Simulation summary

With HSE06, we obtain for Pb₁₁In₆SnTe₁₂I₆ (No. 8) a computed band gap E_g of 0.47 eV.
With r²SCAN, we obtain for CaRh₃Ga₂ (No. 191) a computed band gap E_g of 0.00 eV.
With HSE06, we obtain for lacunar spinel GaMo₄S₈ (No. 216) a computed band gap E_g of 1.00 eV.
Calculations on Lu2HfS5 (P-1) with an optimally tuned hybrid with spin-orbit coupling yield a computed band gap E_g of 3.08 eV.
Experiment gives KBiO3 (phase not stated) a band gap of 2.04 eV. Calculations on KBiO3 (P-31c) with HSE06 yield a computed band gap E_g of 2.67 eV.
Calculations on TiSi₅O₁₂ (No. 5) with HSE06 yield a computed band gap E_g of 6.36 eV.
With HSE06, we obtain for Rb₃LuH₆ (No. 14) a computed band gap E_g of 4.17 eV.
Calculations on Cs₂MgSnS₄ (No. 5) with HSE06 yield a computed band gap E_g of 3.70 eV.
With HSE06, we obtain for Mg2SnO4 (P4122) a computed band gap E_g of 4.75 eV.
With HSE06, we obtain for Ca₁₅Rh(O₂)₁₆ (No. 139) a computed band gap E_g of 3.31 eV.
With HSE06, we obtain for BaSrCdMoO₆ (No. 4) a computed band gap E_g of 3.79 eV.
With HSE06, we obtain for BaTiF6 (R-3m) a computed band gap E_g of 6.72 eV.
With HSE06, we obtain for Ba₃BiI₃ (No. 214) a computed band gap E_g of 1.75 eV.
Calculations on LaLu(CN2)3 (R3c) with HSE06 yield a computed band gap E_g of 5.06 eV.
With r²SCAN, we obtain for CoNi₃GaGe₃ (No. 146) a computed band gap E_g of 0.00 eV.
With G0W0 with spin-orbit coupling, we obtain for Rb₃AlO₃ (No. 2) a computed band gap E_g of 4.76 eV.
Calculations on Al₃BC (No. 194) with HSE06 yield a computed band gap E_g of 0.99 eV.
Calculations on Ba2Sb2O5 (Pnma) with HSE06 yield a computed band gap E_g of 3.37 eV.
Calculations on Ta36AgSi17C18 (P-6m2) with r²SCAN yield a computed band gap E_g of 0.00 eV.
With HSE06, we obtain for MgBeInAsTe₂ (No. 186) a computed band gap E_g of 1.99 eV.
Calculations on In₃Ge₂Te₆ (No. 166) (nonmagnetic calculation) with r2SCAN+rVV10 yield a computed band gap E_g of 0.00 eV.
Calculations on ZrRuIrGa (No. 47) with HSEsol yield a computed band gap E_g of 0.00 eV.
Calculations on Al2HfO5 (P2/m) with HSE06 yield a computed band gap E_g of 5.62 eV.
Calculations on Cu₂GaBS₄ (No. 82) with r2SCANh yield a computed band gap E_g of 2.91 eV.
With HSE06, we obtain for K2C2O4·H2O (C2/c) a computed band gap E_g of 5.33 eV.
With r²SCAN, we obtain for La2WO6 (P212121) a computed band gap E_g of 3.77 eV.
Calculations on Zn2InNbN4 (Pm) with HSE06 yield a computed band gap E_g of 1.83 eV.
With HSEsol, we obtain for CsNa₂Ge₃S₆ (No. 2) a computed band gap E_g of 2.76 eV.
With r²SCAN, we obtain for Mn₈CoNiPt₆ (No. 65) a computed band gap E_g of 0.00 eV.
With r2SCAN+rVV10, we obtain for PbBi₂₂TcAs₈Se₂₄ (No. 1) a computed band gap E_g of 0.60 eV.
Calculations on Ca₁₆La₇Sb₈AsO₄₈ (No. 1) with r2SCANh yield a computed band gap E_g of 4.42 eV.
Calculations on CuV2O6 (P21/c) with HSE06 yield a computed band gap E_g of 3.51 eV.